Q: What does DFT-r2SCAN give for LaAu2ZnSi (I-4m2)?
A: The Bader partial charge averaged over La sites is 1.68 e, the Bader partial charge averaged over Au sites is -1.20 e, the Bader partial charge averaged over Zn sites is 0.35 e and the Bader partial charge averaged over Si sites is 0.36 e.

Task: estimate the DFT-r2SCAN result for La2Co14B (P42/mnm).
Answer: La 5d orbital occupancy per atom 2.6, band center ε_5d − E_F of occupied La states -2.73 eV, La 4f orbital occupancy per atom 0.2, band center ε_4f − E_F of occupied La states -1.88 eV, Co 3d orbital occupancy per atom 7.7 and band center ε_3d − E_F of occupied Co states -2.75 eV

Q: What does DFT-r2SCAN give for CaNi2GeP (I4mm)?
A: The reflectance at 450 nm is 41 %, the reflectance at 550 nm is 37 %, the reflectance at 633 nm is 36 % and the reflectance at 650 nm is 36 %.

Task: estimate the r2SCAN+rVV10 result for K4Nb2OS10 (Pca21).
Answer: V_zz(O) -2.91 ×10²¹ V/m², electric field gradient asymmetry η at the oxygen nucleus 0.42, magnitude of the O quadrupole coupling constant 1.80 MHz and highest-frequency O NQR line 0.523 MHz

Task: estimate the r2SCAN+rVV10 result for Y8GaP3Te4 (R-3m) (remark: metallic, and in good metals electrons carry most of the heat).
Answer: Pugh ratio (K/G) 1.54, longitudinal elastic wave velocity (v_l) 4.99 km s⁻¹, shear wave velocity 2.94 km s⁻¹, mean sound velocity v_m 3.26 km s⁻¹, Debye temperature T_D 327 K and theoretical minimum κ_L 0.69 W/(m K)

Q: What does DFT-r2SCAN give for NbRu6In5 (Cmmm)?
A: The In 5p orbital occupancy per atom is 2.0 and the band center ε_5p − E_F of occupied In states is -3.47 eV.

Q: What does r2SCAN+U give for K2CeMnO4 (P2/m)?
A: The Mn 3d orbital occupancy per atom is 5.2, the manganese 3d band centre (filled states only, valence band top at zero) is -2.62 eV, the O 2p orbital occupancy per atom is 5.0 and the oxygen 2p band centre (filled states only, valence band top at zero) is -2.56 eV.

Q: What does DFT-r2SCAN give for NbIr2Zn (I4/mmm)?
A: The abs. cross section per particle volume (small sphere in water, 400–700 nm) is 7.9 μm²/μm³ and the abs. cross section per particle volume (small sphere in water, 700–1350 nm) is 3.4 μm²/μm³.

Task: estimate the DFT-r2SCAN result for Y6Rh2Al (Immm).
Answer: C44 34.3 GPa, C55 28.0 GPa and C66 26.2 GPa

Task: estimate the DFT-r2SCAN result for Y4Pd2Cu (R-3m).
Answer: N(E_F) 0.60 per eV per atom

Q: What does r2SCAN+rVV10 give for Tl4PuSe4 (C2/m)?
A: The mean atomic volume is 30.1 Å³ per atom.

Q: What does DFT-r2SCAN give for Hf3AuIn2 (P4/mmm)?
A: The Hf–Au nearest-neighbor distance is 2.95 Å, the smallest hafnium–hafnium separation d_min is 3.10 Å and the smallest indium–indium separation d_min is 3.10 Å.

Q: What does DFT-r2SCAN give for CmB4O8 (C2/c)?
A: The total magnetization is 6 μB per formula unit, the saturation magnetization is 0.62 T and the spin polarization ratio at the Fermi level is 100 %.

Q: What does DFT-r2SCAN give for Ni5Ir (C2/m)?
A: The Bader partial charge averaged over Ni sites is 0.11 e and the Bader partial charge averaged over Ir sites is -0.54 e.

Q: What does r2SCAN+rVV10 give for Ba5RhSb2 (Pbam)?
A: The N(E_F) is 0.20 per eV per atom.

Task: estimate the DFT-r2SCAN result for Mn2NiPd5 (I4/mmm).
Answer: N(E_F) 0.65 per eV per atom

Q: What does DFT-r2SCAN give for Hf2PdZnGe2 (Pmc21)?
A: The Ge 4s orbital occupancy per atom is 1.3, the band center ε_4s − E_F of occupied Ge states is -9.82 eV, the Ge 4p orbital occupancy per atom is 3.3 and the band center ε_4p − E_F of occupied Ge states is -3.81 eV.

Q: What does r2SCAN+rVV10 give for MoO2F2 (Cmcm)?
A: The m_h* along a is 1.1 m_e and the hole eff. mass (b direction) is 1.3 m_e.

Task: estimate the DFT-HSE06 result for PbMg(CO3)2 (R-3).
Answer: theoretical VBM–CBM gap 5.78 eV

Q: What does r2SCAN+rVV10 shifted to the HSE06 gap give for C15H12Br2O3 (P-1)?
A: The refractive index at 589 nm in a direction 26° from the a axis is 1.64, the index of refraction at 32° to the b-axis for a wavelength of 589 nm is 1.91 and the 589 nm refractive index for polarization 41° off the c-axis is 2.14.

Task: estimate the r2SCAN shifted to the HSE06 gap result for KSeO2Cl (P21/m).
Answer: refractive index in the long-wavelength limit 1.89, high-frequency dielectric constant 3.58, RI at 589 nm 2.04, Δn(λ → ∞) 0.564, optical birefringence at 589 nm 0.853 and direct absorption edge (α = 1 μm⁻¹) 3.01 eV

Task: estimate the DFT-r2SCAN result for MnP-type PtGe (Pnma).
Answer: average interband dielectric loss factor ε″ over the 800–2500 nm band 26

Q: What does DFT-r2SCAN give for Rh2AlSi (Cmcm)?
A: The real relative permittivity (n² − k²) at 633 nm is 3.3 and the Im(ε) at 633 nm is 10.

Task: estimate the DFT-r2SCAN result for BaCa3Ir (P63/mmc).
Answer: formation energy per atom -0.20 eV atom⁻¹